We ran r2SCAN+rVV10 on a single silver adatom on the germanium (100)-(2×1) surface with one hydrogen atom bonded to every dimer atom (remark: it lies within the top layers, so is no ordinary adatom; may depend on the cell and k-mesh) and found that its distance to the nearest Ge atom (at its lowest site) is 2.79 Å, its height above the clean surface's outermost atom (at its lowest site) is -1.80 Å, its Bader charge (at its lowest site) is 0.06 e and its magnitude of its Hirshfeld spin moment (at its lowest site) is 0.00 μB.